formula  theory  remark  ΔH_r at 298 K [eV]
reaction Mo((CH3)3CN)2(N(CH3)2)2(g) + 5 SiHCl3(g) → MoSi2(s) + 3 SiCl4(g) + 2 CH3C(CH2)CH3(g) + 4 HCN(g) + 6 H2(g) + 3 HCl(g)  ωB97M(2) with measured sublimation enthalpies and rev-vdW-DF2's formation energy of the solid  the same calculation in ωB97M-V missed its lab check  7.24
MoOCl4/SiH4 process 5 MoOCl4 (gas) + 8 SiH4 (gas) -> Mo5Si3 (solid) + 5 SiCl4 (gas) + 11 H2 (gas) + 5 H2O (gas)  CCSD(T) with measured sublimation enthalpies and rev-vdW-DF2's formation energy of the solid  -  -24.11